Computed values

formula; case; theory; remark; defect segregation energy, E_seg, from the NiSi2 bulk to the boundary (negative for attraction) [eV]
diffusion of the Ni self-interstitial along the metastable form of the coincidence interface of Si-terminated NiSi2(111) with N-terminated TiN(111); matched at 7:12 surface cells, rotated by 10.9°, TiN strained by -2.8% and -2.8%; GGA-PBEsol; "the same calculation in r2SCAN missed its lab check; an idealized interface; the defect's lowest form includes an antisite, and might come apart; the clean interface may be only metastable"; -2.23